Calculated properties

According to DFT-PBEsol, Sr3Zr2TiO9 [No. 65] ([010], [100] shear strain component = +0.75%) (remark: doubtful: the cell may not be fully relaxed) has a calculated minimum direct band gap of 2.863 eV.